[DFT-PBEsol] HfGeO4 (space group I41/a), neutral Hf vacancy, 24-atom cell: mean outward shift of the defect site's first shell of neighbours = 0.205 Å, largest shift of a host atom = 0.494 Å
[PBE+D3(BJ)] HfMoS4 (space group P-6m2), neutral S vacancy (next to 3 Hf), 24-atom cell: mean outward shift of the defect site's first shell of neighbours = 0.187 Å, largest shift of a host atom = 0.422 Å
[DFT-PBE] ordered Sn0.1Ge0.1Si0.8 (space group R3m, no. 160), neutral Vac_Si defect (site 8 of 8), supercell of 30 atoms: mean outward shift of the defect site's first shell of neighbours = -0.264 Å, largest shift of a host atom = 0.273 Å
[DFT-PBEsol] KZnAs (space group P63/mmc), neutral As vacancy, 24-atom cell: mean outward shift of the defect site's first shell of neighbours = -0.066 Å, largest shift of a host atom = 0.066 Å
[DFT-PBE] AlMn2Nb (space group Fm-3m, no. 225), neutral Vac_Mn defect, supercell of 32 atoms: mean outward shift of the defect site's first shell of neighbours = -0.064 Å, largest shift of a host atom = 0.094 Å
[DFT-PBE] TaTiC2 (space group P4/mmm, no. 123), neutral Vac_Ta defect, supercell of 32 atoms: mean outward shift of the defect site's first shell of neighbours = 0.043 Å, largest shift of a host atom = 0.060 Å
[DFT-PBE] NiSi2 (space group Fm-3m, no. 225), neutral Ni_Si defect, supercell of 24 atoms: mean outward shift of the defect site's first shell of neighbours = 0.099 Å, largest shift of a host atom = 0.119 Å
[DFT-PBE] CuAu-ordered GaAlAs2 (space group P-4m2), neutral Al-on-Ga antisite, 32-atom cell: mean outward shift of the defect site's first shell of neighbours = -0.013 Å, largest shift of a host atom = 0.013 Å
[DFT-PBEsol] In6As5Sb (space group P3m1, no. 156), neutral Vac_In defect (site 1 of 6), supercell of 36 atoms: mean outward shift of the defect site's first shell of neighbours = -0.351 Å, largest shift of a host atom = 0.474 Å
[DFT-PBEsol] lautite (CuAsS) (space group Pnma, no. 62), neutral Cu_S defect, supercell of 24 atoms: mean outward shift of the defect site's first shell of neighbours = 0.140 Å, largest shift of a host atom = 0.317 Å
[rev-vdW-DF2] SnSb2Te4 (space group R-3m), neutral Sn vacancy, 28-atom cell: mean outward shift of the defect site's first shell of neighbours = -0.060 Å, largest shift of a host atom = 0.277 Å
[DFT-PBEsol] Zn3SeTe2 (space group I-4m2, no. 119), neutral Vac_Te defect, supercell of 30 atoms: mean outward shift of the defect site's first shell of neighbours = -0.185 Å, largest shift of a host atom = 0.866 Å
[DFT (r2SCAN)] Ni3Zn2O8 (space group P63mc), neutral Ni-on-Zn antisite (6-fold site), 26-atom cell: mean outward shift of the defect site's first shell of neighbours = -0.057 Å, largest shift of a host atom = 0.076 Å
[DFT-PBEsol] CsCl-type AlPt, neutral Vac_Al defect, supercell of 32 atoms: mean outward shift of the defect site's first shell of neighbours = 0.085 Å, largest shift of a host atom = 0.106 Å
[DFT-PBE] Cd3SSeTe (space group Imm2, no. 44), neutral Vac_Cd defect (next to 2 S and 2 Se), supercell of 30 atoms: mean outward shift of the defect site's first shell of neighbours = -0.076 Å, largest shift of a host atom = 0.195 Å
[DFT-PBE] β1-AlCu3, neutral Vac_Cu defect (next to 4 Al and 4 Cu), supercell of 32 atoms: mean outward shift of the defect site's first shell of neighbours = -0.106 Å, largest shift of a host atom = 0.141 Å